cubic Cs2TlRhCl6 (#225), selenium incorporated on the chlorine sublattice, 1 in every 24 substituted | hybrid DFT (HSE06) | M_tot per cell 1 μ_B | maximum site-projected spin moment 0.475 μ_B
spinel GeCu2O4 (I41/amd), Co substituting for Cu, 1 in 8 | r2SCAN+rVV10 (remark: not the ground state) | M_tot per cell 10 μ_B | maximum site-projected spin moment 2.615 μ_B
MgGeAs2 (I-42d), Co substituting for Ge, 1 in 10 | EV93 | M_tot per cell 0.995 μ_B | maximum site-projected spin moment 1.073 μ_B
monoclinic SO3 (#14), nickel incorporated on the sulfur sublattice, 1 in every 8 substituted | rVV10 | M_tot per cell 2 μ_B | maximum site-projected spin moment 0.664 μ_B
BaAs2O6 (C2/c), Sn substituting for As (6-fold site), 1 in 8 | vdW-DF-C09 (remark: doubtful) | M_tot per cell 0.325 μ_B | maximum site-projected spin moment 0.038 μ_B
monoclinic InGa3Al2N6 (#5), silicon incorporated on the nitrogen sublattice (site 1 of 3), 1 in every 18 substituted | DFT (PBEsol) | M_tot per cell 1 μ_B | maximum site-projected spin moment 0.194 μ_B
tetragonal Ce2NiGa10 (#139), neutral gallium vacancy defect (site 2 of 4), supercell of 26 atoms | BEEF-vdW (remark: doubtful) | M_tot per cell 3.423 μ_B
orthorhombic perovskite ScAlO3, carbon incorporated on the oxygen sublattice (site 1 of 2), doped with 8.33% carbon | optB88-vdW | M_tot per cell 1.999 μ_B | maximum site-projected spin moment 0.722 μ_B
Ga5AlP2As4 (P3m1), Ge substituting for P (site 2 of 2), 1 in 8 | HLE16 (remark: doubtful: the moment doesn't fit the electron count, so bands are partly filled on this k-mesh) | M_tot per cell 0.559 μ_B | maximum site-projected spin moment 0.149 μ_B
monoclinic Bi3SbSe3Te3 (#8), lead incorporated on the bismuth sublattice (site 2 of 3), 1 in every 9 substituted | HSE06+D3(BJ) (remark: doubtful) | M_tot per cell 0.500 μ_B | maximum site-projected spin moment 0.091 μ_B
cubic Cs2NaBiCl6 (#225), sulfur incorporated on the chlorine sublattice, 1 in every 18 substituted | DFT (PBEsol) | M_tot per cell 1 μ_B | maximum site-projected spin moment 0.655 μ_B
tetragonal perovskite KNbO3, europium incorporated on the potassium sublattice, doped with 25% europium | DFT (PBEsol) (remark: doubtful) | M_tot per cell 6.699 μ_B | maximum site-projected spin moment 6.663 μ_B